DFT results

With HSE06 on r²SCAN geometries, we obtain for an O atom (bonded to 3 In and 1 Zn at 2.06 to 2.29 Å) in non-crystalline In–Ga–Zn oxide with [In]:[Ga]:[Zn] = 2:1:1 (pristine, quenched model 5) (remark: such values missed their lab check; a learned potential made the glass; the sign means little, as η is near 1) a ¹⁷O quadrupolar coupling constant C_Q of 3.17 MHz.
Calculations on an O atom (bonded to 1 In, 1 Ga and 2 Zn; 3.62 Å from the defect) at an O vacancy (charge +2; the missing O was bonded to 1 In, 1 Ga and 1 Zn; nearest metals Zn at 2.3 Å, In at 2.6 Å, Ga at 2.7 Å, Zn at 3.2 Å and In at 3.4 Å) in amorphous InGaZnO<sub>4</sub> (a-InGaZnO<sub>4</sub>) with HSE06 on r²SCAN geometries (remark: such values missed their lab check; a learned potential made the glass) yield a ¹⁷O quadrupolar coupling constant C_Q of 3.16 MHz.
Calculations on a (100)-oriented AlMo<sub>3</sub> surface in No. 223 (outer planes as cut: AlMo2/Mo/AlMo2/Mo at depths of 0.0/1.2/2.5/3.7 Å) with optB88-vdW//rev-vdW-DF2 (remark: not checked against measurements) yield a surface formation energy (at mid-range chemical potentials) of 2.7 J m⁻².
Calculations on Ge<sub>i</sub> diffusion in bixbyite In<sub>2</sub>O<sub>3</sub> in No. 206 (path: the lowest for long-range travel, charge +4) with DFT (r2SCAN) (remark: depends on the cell's size; a rival form or path lies close; not checked against measurements) yield an activation energy for migration under hydrostatic strain, volume change -1.5% of 1.146 eV, an activation energy for migration under hydrostatic strain, volume change +1.5% of 1.280 eV, a minimum hopping barrier among orientations at ε<sub>biaxial</sub> = -2% in the (001) plane of 0.905 eV, a minimum hopping barrier among orientations at ε<sub>biaxial</sub> = +2% in the (001) plane of 0.929 eV, a minimum hopping barrier among orientations at ε = -1% under uniaxial stress σ ∥ [110] of 1.065 eV and a minimum hopping barrier among orientations at ε = +1% under uniaxial stress σ ∥ [110] of 1.164 eV.
With rev-vdW-DF2, we obtain for the Ti(NH<sub>3</sub>)Br<sub>2</sub>* fragmentation step giving TiBr<sub>2</sub>* + NH<sub>3</sub>* on a TiN(100) slab with an N/Ti mixed termination (remark: this method puts whole depositions too far uphill) a reaction energy with each species adsorbed separately of 0.04 eV.
With ωB97M-V/SMD//B3LYP-D4 with no outer waters, we obtain for [PtCl4(OH)2]²⁻ in aqueous solution (octahedrally coordinated, singlet spin state) a HOMO level of -9.504 eV, a LUMO energy level (E<sub>LUMO</sub>, potentially a diffuse state) of -0.540 eV, a continuum-model energy of solvation of -746.1 kJ mol⁻¹ and a magnitude of the dipole moment with the center of mass as origin of 1.76 D.
Calculations on the transition state of the gas-phase reaction HfCpCl3 + SiH3OSiOSiH3 → Hf(SiCl(OSiH3)2)CpCl2 (singlet path, step 2 of 2; second reactant: a molecular model of a twofold Si, which is a silylene; surface modeled: silica) with ωB97X-D3(BJ) (remark: another of the model's groups binds in the highest saddle, which may lie too low) yield a Hf–Cl separation for the bond that undergoes scission in the reaction of 3.19 Å, a bond order (Mayer) of the Hf–Cl bond broken on going from reactants to products of 0.20, a Hf-Si bond distance (bond that forms during the reaction) of 2.65 Å, a Mayer bond index of the Hf-Si bond that the reaction creates of 0.84, a Si-Cl bond distance (bond that forms during the reaction) of 2.14 Å and a Mayer bond index of the Si-Cl bond that the reaction creates of 0.96.
Calculations on an O atom (bonded to 1 Ga and 2 Zn at 1.81 to 1.88 Å) in amorphous Ga-Zn mixed oxide with a molar Ga-to-Zn ratio of 1:2 (pristine, quenched model 1) with r²SCAN with semicore states (remark: such values missed their lab check; a learned potential made the glass) yield a ¹⁷O quadrupolar coupling constant C_Q of 4.43 MHz.